Q: What does PBEsol ΔSCF on r2SCAN+rVV10 geometries give for a surface Si atom (bonded to 4 Si; 1.9 Å below the adsorbate-free surface's top heavy atom; one of 2 alike) beside reacted AlMe3 (split into C2H6Al (on Si) and CH3 (on Si)) on bare Si(111), with adatoms and rest atoms (2×2) (coverage = 0.65/nm2) (remark: its lab check passed, but had no case like this; the real surface's full reconstruction is left out; other products may be lower)?
A: The Si 2p3/2 binding energy (referenced to the vacuum level of the adsorbate-free surface, calibrated to one measured line) is 104.22 eV and the Si 2p3/2 BE shift from the substrate signal is 0.00 eV.

Q: What does RPBE ΔSCF on r2SCAN+rVV10 geometries give for a surface Si atom (bonded to 2 Si and 4 Ti, and to Se of the adsorbate; level with the adsorbate-free surface's top heavy atom) beside reacted H2Se (split into HSe (on Si and Ti) and H (on Si and Ti)) on bare C54-TiSi2(001) (coverage 0.64 per nm²) (remark: its lab check passed, but had no case like this; the thin slab distorts; the surface is metastable, as it has a lower form; other products may be lower)?
A: The Si 2p3/2 binding energy (referenced to the Fermi level, calibrated to one measured line) is 99.63 eV and the Si 2p3/2 BE shift from the substrate signal is 0.55 eV.

Task: estimate the HSE06 ΔSCF on r2SCAN+rVV10 geometries result for a Si atom (bonded to 2 H and 2 N, and to O of the surface) of intact adsorbed SiH2(NEt2)2 on hydroxyl-covered monoclinic HfO2(-111) with OH densities of 2.3 nm⁻² (terminal) and 2.3 nm⁻² (bridging) (coverage = 0.57/nm2) (remark: its lab check passed, but had no case like this).
Answer: Si 2p3/2 binding energy (referenced to the vacuum level of the adsorbate-free surface, calibrated to one measured line) 105.77 eV

Task: estimate the HSE06 ΔSCF on r2SCAN+rVV10 geometries result for a surface Si atom (bonded to 3 O, and to O of the adsorbate; 1.4 Å below the adsorbate-free surface's top heavy atom) beside reacted atomic O (turned into HO2 (with OH from the slab, on Si)) on α-quartz SiO2(10-10) carrying 7.6 nm⁻² of vicinal silanols (coverage = 0.76/nm2) (remark: its lab check passed, but had no case like this; other products may be lower).
Answer: Si 2p3/2 binding energy (referenced to the vacuum level of the adsorbate-free surface, calibrated to one measured line) 108.93 eV and Si 2p3/2 BE shift from the substrate signal 0.10 eV